- Ge₂SeTe, nanosheet: LDA direction-averaged hole mass mh (harmonic mean) 0.122 m0
- ReV (space group Imma, no. 74): RPA@r²SCAN formation energy per atom -0.34 eV/atom
- Nb₂NiLaO₇F (space group P4/mmm, no. 123): MS-PBEl direction-averaged hole mass mh (harmonic mean) 1.259 m0, maximum spin magnetic moment on a single atom 1.754 Bohr magnetons
- MgHg2Hf3Ti3Ag3 (space group Cmm2), +1% uniaxial strain along [010]: r2SCAN cell parameter a 4.336 Å, b-axis length 13.21 Å, unit-cell parameter c 8.033 Å, mass density 10.31 g/cm3, mean nearest-neighbour distance 2.888 Å, minimum first-shell coordination distance d_min of Mg 2.819 Å
- AlCdF₅ (space group Immm, no. 71): PBEsol volume 13.2 Å3/atom
- PuGe₃ (space group Pm-3m, no. 221): PBEsol (remark: not the ground state) net magnetization 1.20 μB per atom
- Co₁₂LaB₆ (space group R-3m, no. 166): SevenNet-0 (machine-learned potential) volume 10.1 Å3/atom
- Co₂Mn₃ (space group C2/c, no. 15): PBEsol volume 10.1 Å3/atom
- NiMn₄Ta₅ (space group P4/mmm, no. 123), (001)-plane biaxial strain: +1%: HSE06 near-Fermi-level density of states (DOS, window half-width ≈ 0.2 eV) 0.366 states/eV per atom, strain energy per atom 3.986 meV per atom, mean in-plane normal stress in the tension-positive convention 4.419 GPa
- C₁₂H₁₂N₂Te₂ (space group P-1, no. 2), -1.5% strain applied along the [001] axis: r²SCAN+D3(BJ) maximum first-shell bond length around nitrogen 1.338 Å, avg. transverse strain εT 0.494 %
- NiLaO₂ (space group P4/mmm, no. 123), uniaxial strain ∥ [001]: +2.4%, transverse dimensions constant: PBEsol+SOC net magnetization 0.03 μB per atom
- MgCd₂S₃ (space group Cc, no. 9): r²SCAN0 calculated Eg^dir 3.880 eV